DFT results

* Bh PtCo, at 2 GPa: LAK D(E) averaged from about 0.2 eV below to about 0.2 eV above EF 0.786 states/eV per atom, mean magnitude of the group velocity on the Fermi surface 4.485 10⁵ m/s, spin polarization around the Fermi energy -66.74 %, highest spin moment of any atom 2.144 Bohr magnetons [lab value: PtCo (CuAuI type, P4/mmm) at ambient pressure: ordered moment 1.6 μB (for Co, ordered)]
* 2H-carborundum: WC calculated band gap 2.19 eV [lab value: band gap 3.2 eV (2H)]